Simulation summary

| Compound | Space group | Method | Result |
|---|---|---|---|
| Ba2ScGaSe5 | Cmc2_1, #36 | r²SCAN+rVV10 | elastic constant (C44) 16.4 GPa; elastic constant (C55) 37.2 GPa; elastic constant (C66) 28.3 GPa |
| Ag<sub>2</sub>Cr<sub>3</sub>TaS<sub>8</sub> | P222<sub>1</sub> | DFT-r2SCAN | elastic constant (C11) 118 GPa; elastic constant (C12) 70.8 GPa; elastic constant (C13) 54.6 GPa; elastic constant (C22) 107 GPa; elastic constant (C23) 66.4 GPa; elastic constant (C33) 123 GPa |
| Y<sub>6</sub>As<sub>3</sub>PS<sub>2</sub> | C2/m | DFT-r2SCAN | elastic constant (C11) 197 GPa; elastic constant (C12) 31.3 GPa; elastic constant (C13) 34.0 GPa; elastic constant (C22) 165 GPa; elastic constant (C23) 68.9 GPa; elastic constant (C33) 159 GPa |
| Ti3Mo2Pd | P4/mmm | DFT-r2SCAN | elastic constant (C11) 241 GPa; elastic constant (C12) 154 GPa; elastic constant (C13) 128 GPa; elastic constant (C33) 276 GPa; elastic constant (C44) 15.3 GPa; elastic constant (C66) 36.7 GPa |
| HfTa<sub>2</sub>Sb | Cmcm | DFT-r2SCAN | elastic constant (C11) 221 GPa; elastic constant (C12) 107 GPa; elastic constant (C13) 134 GPa; elastic constant (C22) 286 GPa; elastic constant (C23) 135 GPa; elastic constant (C33) 216 GPa |
| SrRu<sub>2</sub>O<sub>6</sub> | P-31m | DFT-r2SCAN | elastic constant (C11) 222 GPa; elastic constant (C12) 120 GPa; elastic constant (C13) 65.3 GPa; elastic constant (C33) 101 GPa; elastic constant (C44) 40.6 GPa; elastic constant (C15) 14.6 GPa |
| quartz-type boron arsenate | - | DFT-r2SCAN | elastic constant (C11) 144 GPa; elastic constant (C12) 44.2 GPa; elastic constant (C13) 50.4 GPa; elastic constant (C33) 226 GPa; elastic constant (C44) 83.1 GPa; elastic constant (C14) -1.7 GPa |
| C10H11N3O3 | Cc | r²SCAN+rVV10 | elastic constant (C11) 15.6 GPa; elastic constant (C12) 10.7 GPa; elastic constant (C13) 5.8 GPa; elastic constant (C22) 52.4 GPa; elastic constant (C23) 14.0 GPa; elastic constant (C33) 30.7 GPa |
| Mg3Zn7Ga2 | R-3m | DFT-r2SCAN | elastic constant (C11) 102 GPa; elastic constant (C12) 57.9 GPa; elastic constant (C13) 49.3 GPa; elastic constant (C33) 116 GPa; elastic constant (C44) 8.8 GPa; elastic constant (C14) 0.8 GPa |
| Ag<sub>2</sub>SnTe<sub>2</sub> | Pm | r²SCAN+rVV10 | elastic constant (C44) 10.6 GPa; elastic constant (C55) 16.0 GPa; elastic constant (C66) 3.5 GPa; elastic constant (C15) -2.2 GPa; elastic constant (C25) -3.1 GPa; elastic constant (C35) -3.5 GPa |
| manganese mononitride (MnN) | P-1 | DFT-r2SCAN | elastic constant (C11) 559 GPa; elastic constant (C12) 56.7 GPa; elastic constant (C13) 48.6 GPa; elastic constant (C22) 166 GPa; elastic constant (C23) 27.0 GPa; elastic constant (C33) 150 GPa |
| SrAg<sub>2</sub>AlS<sub>4</sub> | I222 | DFT-r2SCAN | elastic constant (C11) 119 GPa; elastic constant (C12) 53.9 GPa; elastic constant (C13) 39.5 GPa; elastic constant (C22) 98.1 GPa; elastic constant (C23) 34.2 GPa; elastic constant (C33) 69.4 GPa |
| Zn2FeTeO6 | P1 | r²SCAN+U | elastic constant (C45) -2.9 GPa; elastic constant (C46) -7.1 GPa; elastic constant (C56) -1.9 GPa |
| Fe<sub>9</sub>Al<sub>15</sub>O<sub>32</sub> | C2 | r²SCAN+U | elastic constant (C46) 34.7 GPa |
| ScPd2Pt5 | I4/mmm | DFT-r2SCAN | elastic constant (C11) 290 GPa; elastic constant (C12) 191 GPa; elastic constant (C13) 176 GPa; elastic constant (C33) 294 GPa; elastic constant (C44) 91.8 GPa; elastic constant (C66) 103 GPa |
| YMgPt<sub>2</sub>Si<sub>2</sub> | P-3m1 | DFT-r2SCAN | elastic constant (C11) 272 GPa; elastic constant (C12) 129 GPa; elastic constant (C13) 78.9 GPa; elastic constant (C33) 156 GPa; elastic constant (C44) 46.1 GPa; elastic constant (C14) 6.8 GPa |
| VRhSb | F-43m | DFT-r2SCAN | elastic constant (C11) 202 GPa; elastic constant (C12) 115 GPa; elastic constant (C44) 47.2 GPa |
| NiRh<sub>6</sub>Ga | C2/m | DFT-r2SCAN | elastic constant (C11) 401 GPa; elastic constant (C12) 196 GPa; elastic constant (C13) 150 GPa; elastic constant (C22) 349 GPa; elastic constant (C23) 199 GPa; elastic constant (C33) 392 GPa |
| VFePt<sub>2</sub> | Pmmn | DFT-r2SCAN | elastic constant (C11) 378 GPa; elastic constant (C12) 91.6 GPa; elastic constant (C13) 151 GPa; elastic constant (C22) 439 GPa; elastic constant (C23) 105 GPa; elastic constant (C33) 361 GPa |
| LaWN3 | Ama2 | DFT-r2SCAN | elastic constant (C11) 276 GPa; elastic constant (C12) 91.7 GPa; elastic constant (C13) 74.4 GPa; elastic constant (C22) 147 GPa; elastic constant (C23) 9.6 GPa; elastic constant (C33) 158 GPa |
| TlSnPS<sub>4</sub> | Pna2<sub>1</sub> | r²SCAN+rVV10 | elastic constant (C44) 13.6 GPa; elastic constant (C55) 8.7 GPa; elastic constant (C66) 21.6 GPa |
| C<sub>21</sub>H<sub>15</sub>BiO<sub>6</sub> | R3 | r²SCAN+rVV10 | elastic constant (C11) 31.1 GPa; elastic constant (C12) 11.3 GPa; elastic constant (C13) 10.9 GPa; elastic constant (C33) 18.2 GPa; elastic constant (C44) 7.7 GPa; elastic constant (C14) -4.6 GPa |
| NiCu6Au | P4/mmm | DFT-r2SCAN | elastic constant (C11) 217 GPa; elastic constant (C12) 146 GPa; elastic constant (C13) 150 GPa; elastic constant (C33) 207 GPa; elastic constant (C44) 88.9 GPa; elastic constant (C66) 91.0 GPa |
| Ta<sub>3</sub>Se<sub>4</sub> | C2/m | DFT-r2SCAN | elastic constant (C11) 169 GPa; elastic constant (C12) 53.0 GPa; elastic constant (C13) 63.0 GPa; elastic constant (C22) 165 GPa; elastic constant (C23) 67.6 GPa; elastic constant (C33) 209 GPa |